Simulation summary

With PBEsol, we obtain for ScKTe₂ (R3̄m) (lattice fixed to that of RbScTe₂) a mean distance to the nearest neighbour of 3.096 Å and a mean distance from the K site to its 6 nearest neighbours of 3.542 Å.